r2SCAN+U gives Rb10Li4Fe5O20 (Cmc21) a computed min. direct gap of 0.81 eV.

r²SCAN gives ordered W0.5Mo0.5Re (Fm-3m) a formation energy of 0.07 eV per atom.

r2SCAN+rVV10 gives beta-Ga2Se3 (Cc) a net magnetization of 0.00 μ_B/atom.

r2SCAN fit to orders, Monte Carlo gives MnFeCrS4 (Imma) (transition: Curie) a Curie temperature from exchange parameters fitted to energies of magnetic configurations of 907 K.